PBEsol gives the (1 1 0) surface of chalcopyrite CdSnAs2 (6.5 Å slab) a valence band maximum below the vacuum level of 4.97 eV.

PBEsol gives the (0001) surface of ilmenite-type LiNbO3 (14.2 Å slab) an electron affinity χ of 2.76 eV. Experiment gives LiNbO3 (R3c) an electron affinity of 1.5 eV.

r2SCAN predicts that a (001) thin film of Ag (thickness ≈ 10 Å, Fe substituted for the outermost Ag) has a magnetic moment of 1.25 Bohr magnetons per atom.

LDA gives the (1 1 0) surface of zinc-blende SiGe (F-43m, no. 216) (slab thickness 7.9 Å, H-passivated) an electron affinity χ of 3.34 eV.